crystal & space group & system & theory & result \\
\hline
MnFeCo3Ni3 & P-4m2, #115 & at 6 GPa & PBEsol & length of lattice vector a 3.479 angstrom; lattice constant c 6.808 angstrom; volumetric mass density 9.345 g/cm^3; ⟨d_NN⟩ 2.424 angstrom; min. Fe–1NN distance 2.414 angstrom; largest Fe–ligand distance in the first coordination shell 2.460 angstrom \\
MgZn3O4 & I-42m, #121 & +1.2% biaxial strain in the (001) plane & PET-OMAD-S (machine-learned potential) & E_strain 1.059 meV per atom; mean in-plane stress σ_∥ (positive = tensile) 1.172 GPa \\
Cd3ZnSSe3 & R3m, #160 & - & LDA & computed VBM–CBM gap 0.44 eV \\
Pb4Mg4S7Se & Cm & +1% biaxial strain in the (100) plane & WC & directionally averaged hole effective mass (harmonic mean) 0.420 m₀ \\